Computed values

Task: estimate the DFT-r2SCAN result for the (100) surface of NiAsS [P213] (remark: on (100), N next to Ni, H to As).
Answer: Ea(NH3* dissociation, r2SCAN) 1.59 eV, energy barrier for dissociating gaseous NH3 on the surface (r²SCAN) 0.93 eV, final-state energy for NH3 dissociation onto adjacent sites (r2SCAN) 0.86 eV and ETS for NH3 dissociation in r2SCAN 0.934 eV

Task: estimate the DFT-r2SCAN result for a (10-12)-oriented surface of Mg2Cu3Si (magnesium copper silicide) [P63/mmc, no. 194] (remark: on (10−12), N next to Mg, H to Cu).
Answer: Ea(NH3* dissociation, r2SCAN) 1.22 eV, energy barrier for dissociating gaseous NH3 on the surface (r²SCAN) 0.16 eV and ETS for NH3 dissociation in r2SCAN 0.161 eV

Task: estimate the DFT-r2SCAN result for a (011)-oriented surface of Er6CoTe2 (erbium cobalt telluride) [Amm2, no. 38] (remark: on the first side of (011), next to Er).
Answer: Ea(NH3* dissociation, r2SCAN) 0.58 eV, ETS for NH3 dissociation in r2SCAN -0.297 eV and final-state energy for NH3 dissociation onto adjacent sites (r2SCAN) -2.48 eV

Q: What does DFT-r2SCAN give for a (001)-oriented surface of Hf2Bi intermetallic [C2/m, no. 12] (remark: on (001), next to Hf)?
A: The Ea(NH3* dissociation, r2SCAN) is 0.99 eV, the final-state energy for NH3 dissociation onto adjacent sites (r2SCAN) is -1.54 eV and the ETS for NH3 dissociation in r2SCAN is -0.122 eV.

Task: estimate the DFT-r2SCAN result for the (010) η2-AlCu surface (remark: on (010), next to Al).
Answer: Ea(NH3* dissociation, r2SCAN) 1.11 eV, energy barrier for dissociating gaseous NH3 on the surface (r²SCAN) 0.30 eV and ETS for NH3 dissociation in r2SCAN 0.295 eV

Q: What does DFT-r2SCAN give for a (101)-oriented surface of Ti4Nb3Al9 intermetallic [P4/mmm, no. 123] (remark: on the Ti2NbAl5 side of (101), N next to Nb and Ti, H to Nb)?
A: The Ea(NH3* dissociation, r2SCAN) is 0.69 eV and the ETS for NH3 dissociation in r2SCAN is -0.395 eV.

Q: What does DFT-r2SCAN give for a (130)-oriented surface of Nb4BeC2 (niobium beryllium carbide) [Cmcm, no. 63] (remark: on (130), next to Nb)?
A: The Ea(NH3* dissociation, r2SCAN) is 0.46 eV and the ETS for NH3 dissociation in r2SCAN is -0.726 eV.

Q: What does DFT-r2SCAN give for a (001)-oriented surface of Nd4Ni3Ga intermetallic [Pmm2, no. 25] (remark: on the first side of (001), N next to Nd, H to Nd and Ni)?
A: The Ea(NH3* dissociation, r2SCAN) is 0.62 eV, the final-state energy for NH3 dissociation onto adjacent sites (r2SCAN) is -1.86 eV and the ETS for NH3 dissociation in r2SCAN is -0.088 eV.

Task: estimate the DFT-r2SCAN result for a (131)-oriented surface of TbCoSi2 (terbium cobalt silicide) [Cmcm, no. 63] (remark: on (131), nearest to Co).
Answer: Ea(NH3* dissociation, r2SCAN) 0.74 eV, ETS for NH3 dissociation in r2SCAN -0.31 eV and final-state energy for NH3 dissociation onto adjacent sites (r2SCAN) -1.47 eV

Task: estimate the DFT-r2SCAN result for the (010) surface of Eu3Pb7 [Cmmm] (remark: on (010), N next to Eu, H to Eu and Pb).
Answer: Ea(NH3* dissociation, r2SCAN) 1.54 eV, energy barrier for dissociating gaseous NH3 on the surface (r²SCAN) 0.79 eV, final-state energy for NH3 dissociation onto adjacent sites (r2SCAN) 0.08 eV and ETS for NH3 dissociation in r2SCAN 0.79 eV

Task: estimate the DFT-r2SCAN result for the (10-11) hexagonal zirconium monoxide surface [P-62m, no. 189] (remark: on (10−11), next to Zr).
Answer: Ea(NH3* dissociation, r2SCAN) 0.65 eV, final-state energy for NH3 dissociation onto adjacent sites (r2SCAN) -2.72 eV and ETS for NH3 dissociation in r2SCAN -0.602 eV

Task: estimate the DFT-r2SCAN result for the (100) NdSbSe surface [Pnma, no. 62] (remark: on (100), N next to Nd, H to Se).
Answer: Ea(NH3* dissociation, r2SCAN) 2.14 eV, energy barrier for dissociating gaseous NH3 on the surface (r²SCAN) 1.12 eV, final-state energy for NH3 dissociation onto adjacent sites (r2SCAN) 1.09 eV and ETS for NH3 dissociation in r2SCAN 1.123 eV

Q: What does DFT-r2SCAN give for the (001) SbSeTh surface [P4/nmm, no. 129] (remark: on (001), N next to Th, H to Se)?
A: The Ea(NH3* dissociation, r2SCAN) is 1.82 eV, the energy barrier for dissociating gaseous NH3 on the surface (r²SCAN) is 0.81 eV, the final-state energy for NH3 dissociation onto adjacent sites (r2SCAN) is 0.70 eV and the ETS for NH3 dissociation in r2SCAN is 0.807 eV.

Q: What does DFT-r2SCAN give for a (110)-oriented surface of Ni2TaGa intermetallic [Fm-3m, no. 225] (remark: on (110), N next to Ta, H to Ni and Ta)?
A: The Ea(NH3* dissociation, r2SCAN) is 0.84 eV, the final-state energy for NH3 dissociation onto adjacent sites (r2SCAN) is -2.19 eV and the ETS for NH3 dissociation in r2SCAN is -0.669 eV.

Task: estimate the DFT-r2SCAN result for the (100) surface of rock-salt LaAs [Fm-3m] (remark: on (100), N next to La, H to As and La).
Answer: Ea(NH3* dissociation, r2SCAN) 1.35 eV, energy barrier for dissociating gaseous NH3 on the surface (r²SCAN) 0.63 eV, final-state energy for NH3 dissociation onto adjacent sites (r2SCAN) 0.61 eV and ETS for NH3 dissociation in r2SCAN 0.634 eV

Task: estimate the DFT-r2SCAN result for the (010) surface of ZnInGeAs3 [Cm] (remark: on (010), N next to Ge, H to As).
Answer: Ea(NH3* dissociation, r2SCAN) 1.07 eV, final-state energy for NH3 dissociation onto adjacent sites (r2SCAN) -0.58 eV and ETS for NH3 dissociation in r2SCAN -0.14 eV

Q: What does DFT-r2SCAN give for a (110)-oriented surface of Mg17HgAl11 intermetallic [Cm, no. 8] (remark: on the Mg2HgAl side of (110), next to Mg)?
A: The Ea(NH3* dissociation, r2SCAN) is 1.33 eV, the energy barrier for dissociating gaseous NH3 on the surface (r²SCAN) is 0.41 eV, the final-state energy for NH3 dissociation onto adjacent sites (r2SCAN) is -1.44 eV and the ETS for NH3 dissociation in r2SCAN is 0.415 eV.

Task: estimate the DFT-r2SCAN result for the (110) surface of Heusler Ni2ZrGa [Fm-3m] (remark: on (110), N next to Zr, H to Ni and Zr).
Answer: Ea(NH3* dissociation, r2SCAN) 0.83 eV, final-state energy for NH3 dissociation onto adjacent sites (r2SCAN) -2.20 eV and ETS for NH3 dissociation in r2SCAN -0.419 eV

Task: estimate the DFT-r2SCAN result for a (10-10)-oriented surface of InTi3N2 (indium titanium nitride) [P63/mmc, no. 194] (remark: on (10−10), next to Ti).
Answer: Ea(NH3* dissociation, r2SCAN) 0.91 eV, final-state energy for NH3 dissociation onto adjacent sites (r2SCAN) -1.67 eV and ETS for NH3 dissociation in r2SCAN -0.016 eV

Task: estimate the DFT-r2SCAN result for the (100) inverse perovskite InNNd3 surface (remark: on the Nd2N side of (100), N next to Nd, H to N and Nd).
Answer: Ea(NH3* dissociation, r2SCAN) 0.61 eV and ETS for NH3 dissociation in r2SCAN -0.141 eV

Task: estimate the DFT-r2SCAN result for a (110)-oriented surface of Mg17TlAl11 intermetallic [Cm, no. 8] (remark: on the Mg2TlAl side of (110), N next to Mg, H to Al and Mg).
Answer: Ea(NH3* dissociation, r2SCAN) 1.34 eV, energy barrier for dissociating gaseous NH3 on the surface (r²SCAN) 0.41 eV, final-state energy for NH3 dissociation onto adjacent sites (r2SCAN) -1.29 eV and ETS for NH3 dissociation in r2SCAN 0.409 eV

Task: estimate the DFT-r2SCAN result for a (10-10)-oriented surface of Y4TlInSe2 (yttrium thallium indium selenide) [P-6m2, no. 187] (remark: on the In side of (10−10), N next to Y, H to In and Y).
Answer: Ea(NH3* dissociation, r2SCAN) 0.86 eV and ETS for NH3 dissociation in r2SCAN -0.157 eV

Task: estimate the DFT-r2SCAN result for a (10-11)-oriented surface of LuSi2 (lutetium disilicide) [P6/mmm, no. 191] (remark: on (10−11), N next to Lu, H to Lu and Si).
Answer: Ea(NH3* dissociation, r2SCAN) 1.40 eV, energy barrier for dissociating gaseous NH3 on the surface (r²SCAN) 0.42 eV and ETS for NH3 dissociation in r2SCAN 0.416 eV

Task: estimate the DFT-r2SCAN result for a (001)-oriented surface of Na2Ag5Zn5 intermetallic [Pmmm, no. 47] (remark: on the NaZn side of (001), next to Na and Zn).
Answer: Ea(NH3* dissociation, r2SCAN) 1.16 eV, energy barrier for dissociating gaseous NH3 on the surface (r²SCAN) 0.66 eV and ETS for NH3 dissociation in r2SCAN 0.661 eV